Simulation summary

[HSE] 4H-SiC, molybdenum incorporated on the silicon sublattice, 4H polytype, charge -1, spin 3/2, on the quasi-cubic site of Si, about Cs symmetry, nucleus: Si with 4 C at 1.85 to 1.91 Å, 3.06 Å from the atom with the most spin, mean of 3 alike (remark: the isotropic part lacks core polarization): ²⁹Si A-tensor principal component of least magnitude = -15.9 MHz, ²⁹Si hyperfine parameter A2 (principal values ordered by magnitude) = -16.2 MHz, ²⁹Si HF tensor principal value Aii (largest in magnitude) = -18.8 MHz
[HSE] Si, zinc-cobalt pair (Zn_Si–Co_i), charge 0, spin 1/2, about Cs symmetry, nucleus: Si with 4 Si at 2.36 to 2.39 Å and 1 Co at 2.81 Å, 2.81 Å from the atom with the most spin, mean of 2 alike (remark: the ground state is unsure; may be spin-contaminated; the isotropic part lacks core polarization): ²⁹Si A-tensor principal component of least magnitude = -17.9 MHz, ²⁹Si hyperfine parameter A2 (principal values ordered by magnitude) = -22.0 MHz, ²⁹Si HF tensor principal value Aii (largest in magnitude) = -25.6 MHz